DFT results

We ran DFT-LDA on FeAsS (100) in No. 14 (5.2 Å thick film) (remark: doubtful) and found that its average nearest-neighbor distance is 2.174 angstrom, its geometric slab thickness excluding atomic radii is 3.390 angstrom and its minimum atomic pair distance r$_{min}$ is 2.146 angstrom. We ran DFT (PBE) on Zn$_2$CdO$_3$ (11$\bar{2}$0) in No. 156 (5.1 Å thick film) and found that its average nearest-neighbor distance is 1.951 angstrom, its geometric slab thickness excluding atomic radii is 3.717 angstrom and its minimum atomic pair distance r$_{min}$ is 1.873 angstrom. When the (110) surface of chalcopyrite ZnGeAs2 in I-42d (4.0 Å film) is calculated with DFT-LDA, the average nearest-neighbor distance is 2.346 angstrom, the geometric slab thickness excluding atomic radii is 2.811 angstrom and the minimum atomic pair distance r$_{min}$ is 2.337 angstrom. When a sheet of Sn4MgCd3O8 is calculated with DFT (PBEsol), the average nearest-neighbor distance is 2.114 angstrom, the thickness t measured between outermost atomic centres is 1.848 angstrom, the a-axis length is 8.074 angstrom, the mean interatomic distance between cadmium and its 4 nearest neighbouring atoms is 2.165 angstrom and the mean interatomic distance between magnesium and its 4 nearest neighbouring atoms is 1.982 angstrom. When ZnAgPt$_2$ (110) in No. 123 (6.1 Å thick film) is calculated with DFT (PBE), the average nearest-neighbor distance is 2.671 angstrom, the geometric slab thickness excluding atomic radii is 4.273 angstrom and the minimum atomic pair distance r$_{min}$ is 2.542 angstrom. We ran r2SCAN meta-GGA on ilmenite TiCdO$_3$ (10$\bar{1}$1) (4.3 Å thick film) and found that its average nearest-neighbor distance is 1.885 angstrom, its geometric slab thickness excluding atomic radii is 3.471 angstrom and its minimum atomic pair distance r$_{min}$ is 1.774 angstrom. When a (001) surface slab of AgCl (roughly 11 Å in thickness, outermost Ag sites occupied by Au) is calculated with DFT (PBEsol), the average nearest-neighbor distance is 2.724 angstrom, the thickness t measured between outermost atomic centres is 8.389 angstrom and the d$_{NN}$ between a substituted site and the rest of the film is 2.724 angstrom. We ran DFT (PBE) on InSr$_2$SbN$_4$ (100) in No. 12 (5.8 Å thick film) and found that its average nearest-neighbor distance is 2.292 angstrom, its geometric slab thickness excluding atomic radii is 5.070 angstrom and its minimum atomic pair distance r$_{min}$ is 2.151 angstrom. When the (11-20) surface of YScInN3 in P3m1 (10.1 Å film) is calculated with DFT (PBE), the average nearest-neighbor distance is 2.180 angstrom, the geometric slab thickness excluding atomic radii is 8.596 angstrom and the minimum atomic pair distance r$_{min}$ is 2.046 angstrom. When a free-standing 2D crystal of Si$_2$GeP$_3$ is calculated with r2SCAN meta-GGA, the average nearest-neighbor distance is 2.273 angstrom, the thickness t measured between outermost atomic centres is 4.724 angstrom, the a-axis length is 3.551 angstrom, the unit cell dimension b is 20.75 angstrom, the mean interatomic distance between germanium and its 4 nearest neighbouring atoms is 2.351 angstrom and the mean interatomic distance between silicon and its 4 nearest neighbouring atoms is 2.296 angstrom. We ran DFT (PBEsol) on half-Heusler NiLuSb (110) in No. 216 (4.4 Å thick film) and found that its average nearest-neighbor distance is 2.510 angstrom, its geometric slab thickness excluding atomic radii is 2.292 angstrom and its minimum atomic pair distance r$_{min}$ is 2.450 angstrom. We ran DFT (PBEsol) on the (11-20) surface of CdHgS2 in R3m (8.3 Å film) and found that its average nearest-neighbor distance is 2.472 angstrom, its geometric slab thickness excluding atomic radii is 6.684 angstrom and its minimum atomic pair distance r$_{min}$ is 2.454 angstrom.